Computed values

Formula; Symmetry; Method; Excess enthalpy over a mechanical mixture of P21/m CaAl2O4 and P21/m CaIn2O4 [meV/atom]
CaAlInO4; P21/m; rMS-RPBEl; 31.1